BaGe$_7$As$_3$P$_9$ (P1, #1) by HSE (remark: doubtful: it includes the strain energy of another functional's geometry) → alloy formation enthalpy from the R$\bar{3}$ parent compounds BaGe$_7$P$_{12}$ and BaGe$_7$As$_{12}$ 8.088 meV atom⁻¹